Computed values

RPBE//rev-vdW-DF2 gives the reaction Ru(C6H6)(chd)* → Ru(C6H6)* + chd* on Ru(0001) precovered with 7.5 H per nm² (1.59 nm² cell, chd: 1,3-cyclohexadiene) (remark: the clean surface's value is doubtful; only an estimate, as no saddle converged; it binds differently on the clean surface) an ETS(covered) − ETS(clean), both relative to the gas phase of 1.91 eV.
rev-vdW-DF2 gives the reaction MoH2Cp2* → MoHCp2* + H* on Mo(110) precovered with 4.6 H per nm² (1.75 nm² cell) (remark: this method missed its lab check on clean surfaces' barriers; the clean surface's value is doubtful) an ETS(covered) − ETS(clean), both relative to the gas phase of 0.03 eV.